trigonal ScCuSb (P3m1), compare: mixture; DFT (LDA); volume in the local-density approximation: 18.16 Å^3/atom; LDA formation energy: -0.656 eV per atom
triclinic Cs$_{2}$Sb$_{2}$TeS$_{3}$ (P-1); r²SCAN+rVV10; compression modulus: 15 GPa